Calculated properties

* Sr5Sb3Br (P63/mcm): r²SCAN+rVV10 mean Bader charge (Sr) 1.39 e, mean Bader charge (Sb) -2.02 e, mean Bader charge (Br) -0.90 e